According to r2SCAN+rVV10 with HSE06 band edges, a vacancy on the zinc sublattice (VZn) in ZnCdTe2 in Cm (Wyckoff 2a (0.49, 0, 0.49), at the chemical potential limit that most favors the defect) has a defect formation energy E^f for a mid-gap Fermi level of 0.55 eV.